Calculated properties

Calculations on InGd2 (No. 194) with r²SCAN yield a magnetic moment per atom of 5.11 μB per atom.
With r²SCAN, we obtain for Zr2MnK3S6 (No. 12) a magnetic moment per atom of 0.00 μB per atom.